Calculated properties

## 4H-SiC [P63mc], Pt on Si's site, 4H polytype, charge -2, spin 1, on the hexagonal site of Si, about C3v symmetry, nucleus: C with 3 Si at 1.80 to 1.81 Å and 1 Pt at 2.13 Å, 2.13 Å from the atom with the most spin
PBEsol on HSE06 geometries results
remark: the ground state is unsure; a mean over unlike nuclei or directions
isotropic ¹³C hyperfine coupling a: -3.06 MHz
axial ¹³C hyperfine coupling b (A∥ = a + 2b): -0.13 MHz
net spin on the atom (in its Voronoi cell): 0.053 electrons

## cubic C [Fd-3m, cubic], O–vacancy pair (OC–VC), charge +1, spin 1/2, about Cs symmetry, nucleus: C with 3 C at 1.49 to 1.51 Å, 2.66 Å from the atom with the most spin
PBEsol on HSE06 geometries results
remark: may be spin-contaminated
isotropic ¹³C hyperfine coupling a: -38.4 MHz
axial ¹³C hyperfine coupling b (A∥ = a + 2b): -15.0 MHz
net spin on the atom (in its Voronoi cell): -0.141 electrons